First-principles data

1. indium zinc oxide (amorphous, 5 In per 1 Zn), In atom (bonded to 6 O; 3.55 Å from the defect) at an O vacancy (charge +2; the missing O was bonded to 3 In; nearest metals In at 2.3 Å, In at 2.5 Å, In at 3.0 Å, In at 3.6 Å and In at 3.7 Å): DFT-r2SCAN (remark: such values missed their lab check, which had only other elements; a learned potential made the glass; includes a lasting rearrangement of the glass; the sign means little, as η is near 1) ¹¹⁵In NQCC (C_Q) -169 MHz, quadrupolar asymmetry parameter η_Q 0.96
2. indium zinc oxide (amorphous, 2 In per 1 Zn), In atom (bonded to 5 O at 2.08 to 2.24 Å), quenched structure 4, no defects: LAK on r2SCAN geometries (remark: such values missed their lab check, which had only other elements; a learned potential made the glass) ¹¹⁵In NQCC (C_Q) 321 MHz
3. indium gallium oxide (amorphous, 2 In per 1 Ga), In atom (bonded to 6 O at 2.02 to 2.57 Å), quenched structure 5, no defects: r2SCAN with semicore states (remark: such values missed their lab check, which had only other elements; a learned potential made the glass) ¹¹⁵In NQCC (C_Q) -342 MHz
4. amorphous In-Ga-Zn-O (In:Ga:Zn = 3:1:1), In atom (bonded to 6 O; 3.30 Å from the defect) at an O vacancy with one H 2.9 Å away (charge -1; as H on metal; the missing O was bonded to 2 In, 1 Ga and 1 Zn; the metals nearest to the vacant site are Ga at 1.4 Å, In at 2.0 Å, In at 2.2 Å, Zn at 2.4 Å and Ga at 3.2 Å): HSE06 on r2SCAN geometries (remark: such values missed their lab check, which had only other elements; a learned potential made the glass; the structure isn't a minimum in HSE06; it may ionize in a larger cell; metals trap two of the electrons, and in HSE06 such forms are almost never as stable as charge +1) ¹¹⁵In NQCC (C_Q) -196 MHz
5. amorphous In-Ga-Zn-O (In:Ga:Zn = 3:2:1), In atom (bonded to 5 O; to 6 O without the defect; 2.94 Å from the defect) at interstitial H (charge -1; as a hydroxyl; nearest metals Ga at 2.3 Å, In at 2.5 Å, Ga at 2.5 Å, In at 2.6 Å and In at 2.9 Å): LAK on r2SCAN geometries (remark: such values missed their lab check, which had only other elements; a learned potential made the glass; metals trap two of the electrons, and in HSE06 such forms are almost never as stable as charge +1; includes a lasting rearrangement of the glass) ¹¹⁵In NQCC (C_Q) -207 MHz